Computed values

| crystal | space group | case | method | remark | net p spin on the atom (in its PAW sphere) [electrons] |
|---|---|---|---|---|---|
| HfO2 | #29 | N–Al complex (N_O–Al_Hf), charge -1, spin 1/2, on the O site with 3 Hf at a mean 2.10 Å, about C1 symmetry, nucleus: O with 3 Hf at 2.02 to 2.16 Å, 2.69 Å from the atom with the most spin | HSE06 | the electron may be partly the host's own | 0.034 |